r²SCAN+rVV10 run on a free-standing (110) film of 16 cation layers cut from polar orthorhombic (Pca21) Hf0.5Zr0.5O2, polar axis c, Hf and Zr in alternate planes, bare (remark: this method missed its lab check) finished: expansion (+) or contraction (−) of the 7–8 cation layer spacing relative to bulk (numbering starts at the outermost layer, both faces averaged) = -0.1 %, expansion (+) or contraction (−) of the 8–9 cation layer spacing relative to bulk (numbering starts at the outermost layer, both faces averaged) = 0.2 %
r²SCAN+rVV10 run on freestanding (-101)-oriented monoclinic ZrO2 (P21/c) thin film with a thickness of 16 cation layers, zero adsorbate coverage (remark: this method missed its lab check) finished: expansion (+) or contraction (−) of the 7–8 cation layer spacing relative to bulk (numbering starts at the outermost layer, both faces averaged) = 0.0 %, expansion (+) or contraction (−) of the 8–9 cation layer spacing relative to bulk (numbering starts at the outermost layer, both faces averaged) = 0.0 %